Calculated properties

crystal & symmetry & system & experimental value & theory & remark & result \\
\hline
Ba3MoOSe4 & Pnma, orthorhombic & - & - & r2SCAN & - & formation energy -1.9 eV atom⁻¹ \\
ErFeZn2 & C2/m, monoclinic & - & - & r2SCAN & - & formation energy -0.3 eV atom⁻¹ \\
Cu2O(O2) & C2/c & - & - & r²SCAN+U & - & density ρ 5.82 g/cm3; formation energy with respect to competing phases 135 meV atom⁻¹ \\
La2Mn2Ge2N & C2/m & - & - & r²SCAN+DMFT at 600 K with a fixed double counting, paramagnetic & - & paramagnetic DMFT band gap 0.0 eV; largest instantaneous local magnetic moment along one axis from DMFT 3.39 Bohr magnetons; largest long-lived local moment along one axis in paramagnetic DMFT 3.09 Bohr magnetons \\
β-Co2As2O7 & C2/m & - & - & r²SCAN+U & - & formation energy -1.4 eV atom⁻¹ \\
ordered Mg0.5Zn2.5Ir & P4/mmm, tetragonal & - & - & a learned potential, Reuss's bound at 300 K, on a structure that the potential relaxed and DFT didn't & - & K_R (300 K, MLIP) 133.2 GPa \\
(AsF3)(BF3) & P21/c, monoclinic & - & - & r²SCAN+rVV10 & - & average volume per atom 14 Å³ per atom \\
barium cuprate & Cmcm, orthorhombic & - & - & HSE06 & - & theoretical E_g 3.0 eV \\
(111)-oriented Li3NbTe4 surface & P-43m, cubic & - & - & r²SCAN+rVV10 & perhaps lowered by a distortion & specific surface energy 0.4 J/m2 \\
RaRhCuH6 & P21/c & - & - & r2SCAN & - & formation energy -0.4 eV atom⁻¹ \\
Fe2Be17 & R-3m, rhombohedral & compare: mixture & - & RPBE & - & volume calculated with the RPBE functional 8.32 Å³ per atom; RPBE enthalpy of formation ΔH_f at 0 K -0.096 eV atom⁻¹; maximum atomic moment m_max at the RPBE level 0.52 Bohr magnetons \\
TiCF7 & I4/mmm, tetragonal & - & - & r²SCAN+U+rVV10 & - & density ρ 2.91 g/cm3; formation energy with respect to competing phases 212 meV atom⁻¹ \\
SrPbSn & P2/m, monoclinic & - & - & r²SCAN+rVV10 & - & average volume per atom 33 Å³ per atom \\
Co3Cu5Be2 & P4/mmm, tetragonal & - & - & r2SCAN & - & maximum on-site magnetic moment 1.58 Bohr magnetons; μ_0M_s 0.01 T; modulus of the electron spin polarization P(E_F) 15 %; energy change from FM to the most stable non-FM ordering -15.5 meV per magnetic atom \\
MgB6H5 & Imma, orthorhombic & - & - & r2SCAN & - & average volume per atom 21 Å³ per atom \\
FeCoB & Fmmm, orthorhombic & - & - & r2SCAN & - & bulk modulus B_0 263 GPa \\
BeSc3C2F3 & P63mc, hexagonal & - & - & HSE06 & - & theoretical E_g^dir 1.83 eV \\
SrGaSn5 & R3m, rhombohedral & - & - & r2SCAN & - & density ρ 5.52 g/cm3; formation energy with respect to competing phases 26 meV atom⁻¹; E_coh per atom 3.24 eV atom⁻¹; density of states at the Fermi level 0.07 per eV per atom \\
Cu3Pt2GaIr6S16 & I-42m, tetragonal & - & - & HSE06 & - & formation energy -0.6 eV atom⁻¹ \\
Na2BeS2 & Ibam, orthorhombic & - & - & HSE06 & - & electrochemical window width versus sodium 1.30 V \\
RhSiSb & P21/c, monoclinic & - & - & r²SCAN+rVV10 & - & total magnetic moment per atom 0.0 μB/atom \\
Na4CdO3 & P-1 & - & - & r²SCAN+rVV10 & - & density ρ 3.56 g/cm3; formation energy with respect to competing phases 30 meV atom⁻¹; E_coh per atom 3.16 eV atom⁻¹ \\
BiMoO4 & P21/c & - & - & r²SCAN+rVV10 & - & total magnetic moment per atom 0.0 μB/atom \\
Ti5Mn4 & P-31m, trigonal & - & - & r2SCAN & - & shear modulus 38 GPa; Young's modulus (Y) 91 GPa \\
NaNO3 & P4332 & - & NaNO3 (R-3c): formation enthalpy -467.9 kJ/mol (298 K) & r2SCAN & - & formation energy -0.9 eV atom⁻¹ \\
Cu4(SO4)Te & P1, triclinic & - & - & r²SCAN+rVV10 & - & average volume per atom 14 Å³ per atom \\
FeSc2AlO6 & P31m, trigonal & - & - & r²SCAN+U & - & shear modulus 94 GPa; Young's modulus (Y) 242 GPa \\
MnCoGe2 & P21/m & - & - & r2SCAN & - & density ρ 7.00 g/cm3; formation energy with respect to competing phases 58 meV atom⁻¹; E_coh per atom 4.05 eV atom⁻¹; density of states at the Fermi level 0.19 per eV per atom \\
SnGeO4 & Cmmm & - & - & r²SCAN+rVV10 & - & average volume per atom 11 Å³ per atom \\
CBi2 & P2/m, monoclinic & - & - & HSE06+D3 & - & formation energy 0.0 eV atom⁻¹ \\
LaYMgO4 & Pnma & - & - & r²SCAN+rVV10 & - & average volume per atom 15 Å³ per atom \\
iron monoboride & Cmcm, orthorhombic & double counting: fixed, bands: r2scan, kelvin: 600 & - & r²SCAN+DMFT at 600 K with a fixed double counting & - & magnetic-ion contribution to the states at the poorer edge of the DMFT gap (0 if there is no gap or a wide band sets it) 0.00 % \\